Calculated properties

## CaGa2SnO6 in R-3, No. 148
DFT-LDA results
shear modulus (VRH average): 64.26 GPa
Young's modulus (Voigt–Reuss–Hill average): 163.8 GPa
elastic tensor component C11: 297.0 GPa
elastic tensor component C12: 105.5 GPa
elastic tensor component C13: 52.47 GPa
elastic tensor component C33: 151.5 GPa

## Al7As4Sb3 in Cm, No. 8, neutral antisite As on the Sb sublattice (As(Sb)) (site 3 of 3), vs. pure elements, 28 atoms/cell
r2SCAN meta-GGA results
E_form: -0.72 eV

## Al3B5N5P3 in Cm, No. 8, two-dimensional (2D) nanosheet, thickness 1 layer
mTASK results
remark: doubtful
EA: 3.18 eV

## V2Pt in I4/mmm, (110) surface, 9.3 Å film
r2SCAN meta-GGA results
electron work function: 4.52 eV

## Ba8AuN2 in C2/m, No. 12, Sr at the Ba position (Sr(Ba)) (6-fold site), 4.17% Sr doping
r2SCAN meta-GGA results
density of electronic states g(E) within roughly 0.4 eV on either side of the Fermi level: 0.828 states/eV per atom

## CsRb3Sc4S8 in R3m, No. 160
DFT (PBEsol) results
volume per atom: 24.0 Å³/atom

## Sr3Pd7Ag2 in C2/m, No. 12
r2SCAN meta-GGA results
density of electronic states g(E) within roughly 0.4 eV on either side of the Fermi level: 0.368 states/eV per atom

## Au5Cu6Zn in Immm, (001) surface, 17.7 Å film
vdW-DF2 results
remark: doubtful: it includes the strain energy of another functional's geometry
surface energy σ: 0.60 J/m2